Simulation summary

Ca4GeP4 (P42/nmc), V_P, under the most favorable growth conditions for the defect; r2SCAN with HSE06 band edges (remark: further charges may be stable); formation energy at the VBM for charge state +3 0.24 eV; formation energy at the VBM for charge state +2 0.05 eV; formation energy at the VBM for charge state +1 0.10 eV